First-principles data

formula; case; method; remark; result
Si0.5Ge0.5(100) (2×1), H-capped on every dimer atom, with 3.3 nm⁻² of the H exchanged for Cl; recoil ejection of SiCl from the surface, outward normal recoil of the whole SiCl group, 2 Si-Si and 1 Si-Ge bonds to the surface, Si 2.00 Å below the highest atom, 1.22 nm² cell at 0 K; r2SCAN; Bader's method divides the host's own bonds unreliably; "atoms-in-molecules (AIM) charge on the kicked Si before the impulse 0.69 e; avg. Bader charge (bonded Ge neighbors, pre-kick) 0.14 e; avg. Bader charge (bonded Si neighbors, pre-kick) 0.24 e"
hydrogen-terminated silicon (111) surface (one H per topmost atom) after replacing 2.6 hydrogen atoms per square nanometer with iodine; recoil ejection of SiI from the surface, SiI group with 3 Si–Si bonds to the solid and its Si at 2.48 Å below the outermost atom, launched as a whole along the outward normal, 1.15 nm² surface cell, T = 0 K; r2SCAN; Bader's method divides the host's own bonds unreliably; "atoms-in-molecules (AIM) charge on the kicked Si before the impulse 0.20 e; avg. Bader charge (bonded Si neighbors, pre-kick) 0.04 e"